Relaxed structures from a DFT study of interstitial Zn at the Ga core of the perfect 60° dislocation in GaAs (F-43m)

They can include metastable forms and reference structures, such as a clean host or a free molecule. Learned potentials proposed many of the starting structures, and made any amorphous part.

The defect in the dipole's cell (As288Ga288Zn, charge +2), relaxed in r2SCAN:
577
Lattice="18.9511 -19.7375 -0.8986 22.6495 19.7375 0.508 0 0 16.0337" pbc="T T T"
As 24.807 -0.426 -0.2
Ga 27.03 0.5 -0.216
As 23.012 -3.704 0.016
Ga 18.332 -2.877 -0.006
Ga 25.321 -2.863 0.026
Ga 23.182 -6.169 0.143
As 16.091 -3.751 0.081
As 20.648 -16.858 0.205
Ga 23.027 -16.021 0.203
As 23.191 -13.554 0.235
As 25.608 -10.269 0.232
Ga 20.93 -9.451 0.221
As 20.873 -6.988 0.161
As 27.958 -6.911 0.213
Ga 16.267 -6.194 0.219
As 30.335 -3.41 0.208
Ga 16.127 -16.035 0.255
As 16.278 -13.582 0.322
Ga 25.555 -12.76 0.252
Ga 18.582 -12.74 0.261
As 18.624 -10.283 0.265
Ga 27.954 -9.432 0.275
Ga 30.297 -5.973 0.285
Ga 14.068 -9.485 0.381
As 14.01 -7.062 0.385
Ga 11.644 -3.013 0.406
As 11.136 -0.641 0.382
As 11.783 -10.295 0.51
Ga 32.883 -2.732 0.477
Ga 9.476 -6.367 0.617
As 7.162 -7.047 0.724
As 9.471 -3.985 0.747
As 40.446 -0.437 0.654
As 33.549 -0.317 0.676
Ga 35.953 0.436 0.667
Ga 30.412 0.66 0.797
As 36.471 2.862 0.822
Ga 5.175 -2.852 0.875
Ga 1.21 0.442 1.04
Ga 32.111 3.958 0.997
Ga 34.44 7.035 0.954
As 5.712 -0.437 1.07
Ga 8.134 0.337 1.067
As 8.82 2.748 1.138
As 32.125 6.348 1.055
As 29.865 3.121 1.213
Ga 27.545 7.099 1.249
Ga 29.813 10.283 1.163
Ga 11.354 3.457 1.269
As 11.313 6.007 1.254
Ga 13.648 6.928 1.332
As 13.655 9.449 1.28
As 27.515 9.514 1.264
Ga 25.331 13.592 1.339
Ga 25.429 3.753 1.426
As 18.399 6.153 1.415
As 25.301 6.197 1.366
Ga 20.705 6.983 1.412
As 20.666 9.445 1.379
Ga 16 10.271 1.351
Ga 22.97 10.283 1.353
As 23.028 12.741 1.379
As 16.065 12.759 1.352
Ga 18.424 13.554 1.392
As 18.629 16.019 1.45
As 25.509 16.044 1.419
As 14.441 -0.537 1.547
As 16.246 2.837 1.47
As 23.196 2.863 1.525
Ga 18.549 3.688 1.503
Ga 21.002 16.864 1.458
Ga 16.672 0.39 1.675
As 21.345 -0.44 1.764
Ga 23.599 0.424 1.753
As 28.281 -0.293 1.878
As 19.51 -3.715 2.022
Ga 21.791 -2.882 1.989
As 26.607 -3.637 2.074
Ga 14.927 -2.922 2.065
Ga 28.948 -2.722 2.146
Ga 19.537 -16.021 2.215
Ga 22.042 -12.73 2.238
As 22.095 -10.264 2.228
Ga 24.426 -9.447 2.225
As 17.417 -7.014 2.224
As 24.391 -6.969 2.163
Ga 19.698 -6.172 2.157
Ga 26.719 -6.122 2.191
As 17.203 -16.883 2.251
As 19.712 -13.562 2.26
Ga 15.176 -12.737 2.338
As 29.118 -10.313 2.297
Ga 17.482 -9.463 2.273
As 31.476 -6.88 2.312
As 15.197 -10.301 2.372
Ga 12.872 -6.266 2.405
Ga 33.854 -6.12 2.448
As 12.744 -3.853 2.392
Ga 10.64 -9.522 2.535
As 34.018 -3.635 2.492
As 10.614 -7.124 2.596
Ga 36.455 -2.865 2.556
As 36.999 -0.437 2.665
Ga 39.369 0.418 2.664
Ga 32.476 0.701 2.688
Ga 6.075 -6.206 2.752
Ga 8.464 -3.088 2.791
Ga 35.456 3.771 2.841
As 6.163 -3.775 2.857
As 33.165 3.046 2.945
As 35.534 6.196 2.937
As 2.28 -0.413 3.042
As 9.049 -0.722 3.093
Ga 4.654 0.44 3.072
As 5.205 2.868 3.105
Ga 7.653 3.626 3.136
Ga 30.997 7.118 3.083
As 30.965 9.518 3.145
Ga 28.708 3.975 3.184
As 7.759 6.117 3.162
As 28.7 6.365 3.248
Ga 10.138 6.896 3.237
Zn 30.053 1.135 3.264
As 12.664 2.71 3.313
Ga 12.486 10.325 3.262
Ga 26.388 10.312 3.288
As 26.425 12.746 3.331
Ga 13.145 0.243 3.431
Ga 14.983 3.64 3.431
As 14.874 6.125 3.36
As 21.873 6.161 3.424
Ga 17.202 6.967 3.405
Ga 24.15 7.013 3.373
As 17.177 9.444 3.364
As 24.107 9.461 3.354
Ga 19.505 10.263 3.383
As 19.573 12.73 3.396
Ga 21.9 13.565 3.391
Ga 24.437 16.892 3.436
As 19.755 2.857 3.535
As 26.564 2.936 3.454
Ga 22.028 3.705 3.512
As 22.104 16.024 3.455
As 17.888 -0.444 3.728
Ga 20.15 0.411 3.729
As 24.768 -0.437 3.813
Ga 26.967 0.511 3.774
As 23.007 -3.708 4.025
Ga 18.331 -2.878 4.003
Ga 25.316 -2.871 4.033
As 16.09 -3.753 4.089
As 20.646 -16.857 4.214
Ga 23.026 -16.021 4.211
As 23.19 -13.555 4.243
As 25.608 -10.27 4.24
Ga 20.928 -9.453 4.229
As 20.871 -6.991 4.17
As 27.959 -6.913 4.218
Ga 16.265 -6.196 4.227
Ga 23.18 -6.172 4.151
As 30.34 -3.425 4.206
Ga 16.117 -16.039 4.263
As 16.274 -13.584 4.33
Ga 25.555 -12.76 4.26
Ga 18.578 -12.742 4.269
As 18.623 -10.285 4.273
Ga 27.954 -9.433 4.281
Ga 30.301 -5.984 4.286
Ga 14.066 -9.488 4.389
As 14.008 -7.064 4.393
Ga 11.644 -3.015 4.415
As 11.137 -0.642 4.391
As 11.781 -10.3 4.517
Ga 32.886 -2.734 4.491
Ga 9.475 -6.368 4.626
As 7.162 -7.051 4.733
As 40.439 -0.436 4.662
As 33.515 -0.311 4.661
Ga 35.921 0.432 4.668
As 9.471 -3.987 4.756
As 36.457 2.859 4.832
Ga 5.176 -2.853 4.884
Ga 1.206 0.443 5.049
Ga 32.147 3.946 4.974
Ga 34.438 7.03 4.96
As 5.715 -0.438 5.077
Ga 8.136 0.337 5.074
As 8.821 2.748 5.146
As 29.893 3.089 5.141
As 32.123 6.336 5.061
Ga 29.814 10.279 5.173
Ga 11.354 3.456 5.277
As 11.313 6.006 5.262
Ga 13.648 6.927 5.34
Ga 27.546 7.091 5.276
As 13.655 9.448 5.287
As 27.517 9.507 5.282
Ga 25.417 3.757 5.446
As 18.399 6.152 5.425
As 25.298 6.199 5.38
Ga 20.704 6.982 5.423
As 20.666 9.444 5.389
Ga 15.999 10.272 5.358
Ga 22.969 10.282 5.365
As 23.028 12.74 5.388
As 16.064 12.761 5.358
Ga 18.423 13.556 5.4
Ga 25.332 13.591 5.35
As 25.51 16.043 5.428
As 16.246 2.836 5.48
As 23.189 2.861 5.538
Ga 18.548 3.687 5.514
As 18.627 16.021 5.457
Ga 20.999 16.864 5.466
As 14.44 -0.539 5.557
Ga 16.671 0.39 5.685
As 21.342 -0.442 5.78
As 28.25 -0.363 5.81
Ga 23.594 0.422 5.778
As 19.51 -3.715 6.031
Ga 21.791 -2.882 6
As 26.599 -3.657 6.081
Ga 14.927 -2.923 6.074
Ga 28.949 -2.779 6.142
Ga 30.29 0.84 6.096
Ga 19.533 -16.022 6.222
Ga 22.04 -12.732 6.246
As 22.093 -10.266 6.236
Ga 24.424 -9.452 6.234
As 17.417 -7.013 6.233
As 24.387 -6.976 6.171
Ga 19.698 -6.172 6.165
Ga 26.716 -6.137 6.199
As 17.197 -16.883 6.258
As 19.709 -13.563 6.268
Ga 15.179 -12.734 6.347
As 29.117 -10.314 6.305
Ga 17.483 -9.462 6.281
As 31.476 -6.883 6.319
As 15.198 -10.299 6.38
Ga 12.87 -6.269 6.414
As 12.743 -3.856 6.401
Ga 10.637 -9.53 6.544
Ga 33.854 -6.122 6.456
As 34.021 -3.636 6.501
As 10.612 -7.13 6.604
Ga 36.456 -2.864 6.566
As 36.978 -0.432 6.671
Ga 39.358 0.419 6.67
Ga 32.623 0.717 6.732
Ga 6.075 -6.207 6.761
Ga 8.463 -3.089 6.8
As 6.163 -3.777 6.865
Ga 35.456 3.783 6.853
As 35.537 6.205 6.947
As 2.285 -0.413 7.045
As 33.161 3.081 6.97
As 9.048 -0.723 7.102
Ga 4.657 0.441 7.078
As 5.206 2.868 7.112
Ga 7.653 3.627 7.144
Ga 30.999 7.099 7.094
Ga 28.728 3.87 7.227
As 7.759 6.117 7.17
As 28.72 6.286 7.237
Ga 10.138 6.895 7.245
As 30.962 9.502 7.152
As 12.663 2.709 7.321
Ga 12.486 10.323 7.27
Ga 26.389 10.309 7.301
As 26.426 12.744 7.342
Ga 13.144 0.242 7.439
Ga 14.982 3.64 7.44
As 14.873 6.125 7.369
As 21.873 6.161 7.436
Ga 17.2 6.966 7.413
Ga 24.151 7.011 7.389
As 17.177 9.442 7.371
As 24.108 9.46 7.365
Ga 19.504 10.262 7.391
As 19.573 12.728 7.402
Ga 21.9 13.565 7.399
Ga 24.439 16.893 7.443
As 19.756 2.857 7.548
As 26.566 2.896 7.452
Ga 22.031 3.705 7.528
As 22.105 16.023 7.461
As 17.888 -0.443 7.739
Ga 20.15 0.411 7.743
As 24.812 -0.44 7.814
Ga 27.036 0.488 7.782
As 23.009 -3.71 8.034
Ga 18.331 -2.877 8.012
Ga 25.319 -2.877 8.045
As 16.09 -3.752 8.098
As 20.647 -16.857 8.219
Ga 23.026 -16.021 8.218
As 25.607 -10.271 8.248
Ga 20.928 -9.453 8.238
As 20.872 -6.991 8.178
As 27.958 -6.918 8.228
Ga 16.266 -6.194 8.236
Ga 23.181 -6.174 8.16
As 30.338 -3.435 8.216
Ga 16.116 -16.038 8.273
As 16.274 -13.584 8.339
As 23.19 -13.555 8.251
Ga 25.555 -12.762 8.268
Ga 18.578 -12.742 8.278
As 18.623 -10.285 8.282
Ga 27.954 -9.437 8.29
Ga 30.302 -5.993 8.294
Ga 14.068 -9.485 8.398
As 14.009 -7.062 8.402
Ga 11.644 -3.017 8.422
As 11.135 -0.644 8.399
As 11.783 -10.296 8.527
Ga 32.883 -2.744 8.498
Ga 9.475 -6.371 8.634
As 7.162 -7.056 8.74
As 40.451 -0.438 8.657
As 33.519 -0.322 8.715
Ga 35.928 0.438 8.689
As 9.47 -3.989 8.764
As 36.453 2.865 8.844
Ga 5.175 -2.852 8.892
Ga 32.135 3.955 9.018
Ga 34.442 7.035 8.973
As 5.713 -0.437 9.086
Ga 8.135 0.337 9.083
Ga 1.213 0.444 9.051
As 32.129 6.344 9.079
As 8.82 2.748 9.155
As 29.904 3.088 9.196
Ga 29.815 10.272 9.179
Ga 11.353 3.456 9.286
As 11.312 6.006 9.27
Ga 13.647 6.926 9.349
Ga 27.568 7.052 9.272
As 13.654 9.447 9.296
As 27.525 9.478 9.279
As 18.398 6.153 9.433
As 25.311 6.182 9.384
Ga 20.703 6.983 9.432
As 20.664 9.445 9.397
Ga 15.999 10.268 9.365
Ga 22.967 10.283 9.374
As 23.027 12.741 9.397
As 16.066 12.755 9.362
Ga 18.425 13.553 9.407
Ga 25.33 13.594 9.357
As 25.509 16.045 9.436
As 16.245 2.837 9.489
As 23.207 2.856 9.545
Ga 18.548 3.688 9.524
Ga 25.446 3.738 9.467
As 18.632 16.017 9.461
Ga 21.004 16.863 9.472
As 14.439 -0.538 9.566
Ga 16.669 0.39 9.695
As 21.361 -0.439 9.784
As 28.274 -0.362 9.834
Ga 23.623 0.417 9.78
As 19.512 -3.714 10.039
Ga 21.794 -2.881 10.008
As 26.603 -3.658 10.092
Ga 14.927 -2.922 10.082
Ga 30.287 0.875 10.113
Ga 19.538 -16.02 10.229
As 22.094 -10.266 10.245
Ga 24.425 -9.451 10.242
As 17.419 -7.012 10.241
As 24.388 -6.975 10.18
Ga 19.699 -6.17 10.174
Ga 26.717 -6.137 10.208
Ga 28.954 -2.777 10.154
As 17.203 -16.881 10.264
As 19.711 -13.562 10.276
Ga 22.041 -12.731 10.255
As 29.117 -10.315 10.314
Ga 17.484 -9.46 10.29
As 31.476 -6.886 10.33
Ga 15.18 -12.732 10.357
As 15.199 -10.297 10.389
Ga 12.871 -6.267 10.422
As 12.743 -3.855 10.409
Ga 33.857 -6.134 10.46
As 34.029 -3.653 10.499
Ga 10.639 -9.526 10.553
As 10.613 -7.127 10.613
Ga 36.465 -2.871 10.57
As 37.025 -0.444 10.659
Ga 39.388 0.419 10.667
Ga 6.075 -6.208 10.766
Ga 8.463 -3.089 10.807
Ga 32.607 0.715 10.775
As 6.162 -3.777 10.872
Ga 35.456 3.784 10.87
As 33.165 3.079 10.998
As 35.538 6.207 10.959
As 9.047 -0.723 11.11
As 2.28 -0.411 11.054
Ga 4.655 0.441 11.087
As 5.205 2.868 11.12
Ga 30.995 7.107 11.108
Ga 7.652 3.626 11.152
Ga 28.782 3.876 11.25
As 7.759 6.117 11.179
As 30.964 9.509 11.163
As 12.662 2.71 11.33
As 28.721 6.289 11.263
Ga 10.137 6.894 11.254
Ga 12.485 10.321 11.28
Ga 26.393 10.302 11.294
As 26.427 12.74 11.342
Ga 13.143 0.243 11.448
Ga 14.981 3.641 11.448
As 14.873 6.126 11.378
As 21.878 6.159 11.44
Ga 17.2 6.967 11.422
Ga 24.158 7.005 11.39
As 17.176 9.444 11.381
As 24.11 9.456 11.368
Ga 19.503 10.263 11.399
As 19.571 12.73 11.412
Ga 21.899 13.566 11.408
As 26.603 2.904 11.473
Ga 22.038 3.702 11.531
As 22.104 16.026 11.471
Ga 24.437 16.895 11.452
As 19.761 2.857 11.552
As 17.892 -0.442 11.744
Ga 20.157 0.411 11.745
As 24.828 -0.433 11.826
Ga 27.058 0.488 11.802
As 23.012 -3.706 12.042
Ga 18.332 -2.876 12.02
As 16.091 -3.751 12.106
Ga 25.324 -2.872 12.054
As 20.648 -16.856 12.228
Ga 23.027 -16.021 12.227
Ga 20.93 -9.451 12.246
As 20.873 -6.989 12.187
As 27.959 -6.916 12.238
Ga 16.267 -6.193 12.244
Ga 23.182 -6.171 12.168
As 30.341 -3.43 12.228
Ga 16.125 -16.035 12.281
As 16.279 -13.581 12.348
As 23.19 -13.555 12.26
Ga 25.555 -12.761 12.277
Ga 18.582 -12.74 12.286
As 18.625 -10.283 12.29
As 25.607 -10.27 12.257
Ga 27.954 -9.435 12.3
Ga 30.302 -5.986 12.305
Ga 14.068 -9.485 12.407
As 14.01 -7.061 12.411
Ga 11.644 -3.014 12.431
As 11.134 -0.643 12.408
As 11.783 -10.295 12.536
Ga 32.899 -2.77 12.498
Ga 9.475 -6.369 12.642
As 7.162 -7.05 12.748
As 33.632 -0.373 12.662
As 40.446 -0.435 12.674
Ga 36.003 0.432 12.675
As 9.47 -3.987 12.772
Ga 5.175 -2.852 12.899
As 36.468 2.866 12.852
Ga 32.115 3.956 13.036
Ga 34.439 7.036 12.983
As 5.712 -0.437 13.094
Ga 8.134 0.337 13.091
Ga 1.21 0.444 13.064
As 32.126 6.346 13.09
As 8.82 2.748 13.163
Ga 29.813 10.28 13.187
As 29.894 3.076 13.261
Ga 11.352 3.457 13.294
As 11.312 6.007 13.28
Ga 27.558 7.078 13.272
As 13.653 9.45 13.307
As 27.519 9.498 13.285
As 18.4 6.153 13.44
As 25.31 6.187 13.391
Ga 13.646 6.928 13.358
Ga 20.706 6.982 13.437
As 20.666 9.444 13.404
Ga 15.999 10.271 13.376
Ga 22.97 10.282 13.377
As 23.028 12.74 13.403
As 16.063 12.758 13.376
Ga 18.423 13.554 13.417
Ga 25.332 13.591 13.361
As 25.509 16.043 13.442
As 16.246 2.837 13.496
Ga 18.549 3.688 13.528
Ga 25.451 3.74 13.467
As 18.63 16.019 13.473
Ga 21.002 16.865 13.482
As 14.441 -0.537 13.573
As 23.21 2.861 13.551
Ga 16.672 0.391 13.7
As 21.358 -0.438 13.788
Ga 23.618 0.421 13.781
As 28.288 -0.352 13.869
As 19.513 -3.713 14.047
Ga 21.794 -2.88 14.015
As 26.603 -3.654 14.101
Ga 14.927 -2.921 14.091
Ga 30.357 0.813 14.1
Ga 19.54 -16.021 14.239
As 17.419 -7.011 14.25
As 24.388 -6.974 14.189
Ga 19.7 -6.169 14.182
Ga 26.716 -6.133 14.217
Ga 28.95 -2.761 14.165
As 17.207 -16.881 14.274
As 19.712 -13.562 14.285
Ga 22.042 -12.731 14.264
As 22.094 -10.265 14.253
As 29.117 -10.312 14.324
Ga 17.485 -9.46 14.298
Ga 24.425 -9.45 14.251
As 31.473 -6.877 14.343
Ga 15.182 -12.732 14.364
As 15.2 -10.297 14.397
Ga 12.872 -6.265 14.431
As 12.743 -3.853 14.418
Ga 33.854 -6.126 14.476
As 34.024 -3.643 14.522
Ga 10.64 -9.522 14.562
As 10.614 -7.124 14.621
Ga 36.461 -2.867 14.582
As 37.012 -0.441 14.691
Ga 39.38 0.42 14.688
Ga 32.712 0.685 14.661
Ga 6.075 -6.205 14.776
Ga 8.463 -3.088 14.816
As 6.162 -3.775 14.881
Ga 35.459 3.784 14.877
As 33.17 3.068 14.996
As 35.541 6.206 14.965
As 9.048 -0.722 15.118
As 2.28 -0.413 15.065
Ga 4.654 0.44 15.096
As 5.205 2.868 15.129
Ga 30.99 7.119 15.113
Ga 7.652 3.627 15.161
As 7.759 6.117 15.188
As 30.964 9.519 15.171
As 12.664 2.71 15.338
Ga 28.763 3.939 15.251
As 28.704 6.338 15.269
Ga 10.138 6.896 15.263
Ga 12.485 10.327 15.29
Ga 26.389 10.311 15.303
As 14.874 6.126 15.386
As 21.876 6.161 15.447
Ga 17.201 6.967 15.429
Ga 24.154 7.01 15.394
As 17.177 9.444 15.389
As 24.108 9.46 15.376
Ga 19.505 10.263 15.407
As 19.573 12.729 15.42
As 26.425 12.747 15.352
Ga 21.9 13.566 15.415
Ga 13.145 0.244 15.456
As 26.6 2.922 15.481
Ga 14.983 3.641 15.456
Ga 22.033 3.704 15.534
As 22.104 16.025 15.479
Ga 24.438 16.892 15.46
As 19.758 2.858 15.558
Ga 20.153 0.411 15.75
As 17.891 -0.442 15.751
